Calculations on a substrate-free alpha-Ga2O3 film (R-3c corundum) with (10-10) orientation and 10 layers of cations (indexed in a 5.0 × 5.0 × 13.4 Å basis, double-sided HF adsorption, 3 per side per 67 Å² cell) with LDA on r2SCAN+rVV10 geometries (remark: not checked against measurements; sensitive to the arrangement of H) yield a magnitude of the difference between its faces' vacuum levels of 0.00 eV.